Calculated properties

MACE-MPA-0 (machine-learned potential) gives monoclinic Hf2ZrTi3N6 (Cm) ((001) in-plane biaxial strain of +1%) a volume of 11.0 A^3/atom.
LDA gives ε-InSe a volume of 28.2 A^3/atom.
MACE-MPA-0 (machine-learned potential) gives monoclinic ordered Sn0.4Ge0.6Te (C2/m) a volume of 29.2 A^3/atom.
r²SCAN predicts that cubic Co3NiSi8 (Pm-3m) ([110] axis strained uniaxially by -1%) has a volume of 12.5 A^3/atom.